Task: estimate the r²SCAN result for Ti2VSi6 (C222).
Answer: unscreened plasma energy of free electrons 4.17 eV, least unscreened plasma energy over polarisations 3.79 eV, lowest plasmon 19.83 eV, sunlight absorbed by an opaque piece 49 %, daylight through a 10 nm film 24 % and width of hyperbolic range 0.00 eV

Q: What does r²SCAN give for La3Cd2As6 (C2/m)?
A: The unscreened plasma energy of free electrons is 4.11 eV, the least unscreened plasma energy over polarisations is 0.46 eV, the lowest plasmon is 13.90 eV, the sunlight absorbed by an opaque piece is 54 %, the daylight through a 10 nm film is 36 % and the width of hyperbolic range is 0.77 eV.

Task: estimate the r²SCAN result for rhombohedral Sc₈CP₃Se₄ (#166).
Answer: unscreened plasma energy of free electrons 3.71 eV, least unscreened plasma energy over polarisations 3.03 eV, lowest plasmon 18.33 eV, sunlight absorbed by an opaque piece 62 %, daylight through a 10 nm film 45 % and width of hyperbolic range 0.15 eV

Task: estimate the r²SCAN result for tetragonal Mg₄IrCu (#97).
Answer: unscreened plasma energy of free electrons 2.83 eV, least unscreened plasma energy over polarisations 2.65 eV, plasmonic quality −ε1/ε2 at 633 nm 0.42, sunlight absorbed by an opaque piece 34 %, daylight through a 10 nm film 29 % and mean interband ε2 from 800 to 2500 nm 55

Task: estimate the r2SCAN+rVV10 result for Sb4As3Se (Pm).
Answer: unscreened plasma energy of free electrons 4.62 eV, least unscreened plasma energy over polarisations 3.18 eV, lowest plasmon 17.42 eV, plasmonic quality −ε1/ε2 at 633 nm 0.42, sunlight absorbed by an opaque piece 27 % and daylight through a 10 nm film 11 %

Task: estimate the r²SCAN result for rhombohedral NiPd₂Au (#166).
Answer: unscreened plasma energy of free electrons 6.29 eV, least unscreened plasma energy over polarisations 5.26 eV, plasmonic quality −ε1/ε2 at 633 nm 0.49, sunlight absorbed by an opaque piece 31 %, daylight through a 10 nm film 21 % and width of hyperbolic range 0.00 eV

Task: estimate the r²SCAN result for orthorhombic BiReO₄ (#63).
Answer: unscreened plasma energy of free electrons 3.69 eV, least unscreened plasma energy over polarisations 0.63 eV, lowest plasmon 2.02 eV, width of clear window above plasmon 0.98 eV, plasmonic quality −ε1/ε2 at 633 nm 0.47 and sunlight absorbed by an opaque piece 52 %

Task: estimate the r²SCAN result for hexagonal BaAuGe (#187).
Answer: unscreened plasma energy of free electrons 4.11 eV, least unscreened plasma energy over polarisations 1.70 eV, lowest plasmon 2.91 eV, width of clear window above plasmon 0.00 eV, plasmonic quality −ε1/ε2 at 633 nm 0.27 and sunlight absorbed by an opaque piece 49 %

Task: estimate the r²SCAN result for cubic Rh₂CuBi (#225).
Answer: unscreened plasma energy of free electrons 4.79 eV, lowest plasmon 13.04 eV, plasmonic quality −ε1/ε2 at 633 nm 0.14, sunlight absorbed by an opaque piece 44 %, daylight through a 10 nm film 31 % and mean interband ε2 from 800 to 2500 nm 28

Q: What does r²SCAN give for orthorhombic SrMg₅Ir₂ (#71)?
A: The unscreened plasma energy of free electrons is 4.28 eV, the least unscreened plasma energy over polarisations is 3.98 eV, the lowest plasmon is 8.62 eV, the plasmonic quality −ε1/ε2 at 633 nm is 0.40, the sunlight absorbed by an opaque piece is 38 % and the daylight through a 10 nm film is 31 %.

Task: estimate the r2SCAN+rVV10 result for tetragonal Ag₂ZnAlSe₄ (#82).
Answer: unscreened plasma energy of free electrons 2.03 eV, least unscreened plasma energy over polarisations 1.93 eV, lowest plasmon 15.38 eV, sunlight absorbed by an opaque piece 77 %, daylight through a 10 nm film 88 % and width of hyperbolic range 0.00 eV

Q: What does r2SCAN+rVV10 give for GeTaSe4 (C2/m)?
A: The unscreened plasma energy of free electrons is 3.00 eV, the least unscreened plasma energy over polarisations is 1.27 eV, the lowest plasmon is 19.79 eV, the sunlight absorbed by an opaque piece is 59 %, the daylight through a 10 nm film is 45 % and the width of hyperbolic range is 0.10 eV.

Task: estimate the r²SCAN result for orthorhombic NbRhIn (#71).
Answer: unscreened plasma energy of free electrons 4.01 eV, least unscreened plasma energy over polarisations 3.18 eV, lowest plasmon 15.55 eV, plasmonic quality −ε1/ε2 at 633 nm 0.07, sunlight absorbed by an opaque piece 40 % and daylight through a 10 nm film 18 %

Task: estimate the r²SCAN result for trigonal Ca₂RuGa₆ (#164).
Answer: unscreened plasma energy of free electrons 3.80 eV, least unscreened plasma energy over polarisations 3.69 eV, lowest plasmon 14.11 eV, plasmonic quality −ε1/ε2 at 633 nm 0.39, sunlight absorbed by an opaque piece 34 % and daylight through a 10 nm film 21 %

Q: What does r²SCAN give for Y2Ir5Zn5 (Pmmm)?
A: The unscreened plasma energy of free electrons is 4.41 eV, the least unscreened plasma energy over polarisations is 2.81 eV, the lowest plasmon is 14.66 eV, the plasmonic quality −ε1/ε2 at 633 nm is 0.41, the sunlight absorbed by an opaque piece is 36 % and the daylight through a 10 nm film is 26 %.

Q: What does r²SCAN give for ScCr2B6 (P6/mmm)?
A: The unscreened plasma energy of free electrons is 3.05 eV, the least unscreened plasma energy over polarisations is 2.90 eV, the lowest plasmon is 22.65 eV, the sunlight absorbed by an opaque piece is 47 %, the daylight through a 10 nm film is 23 % and the width of hyperbolic range is 0.00 eV.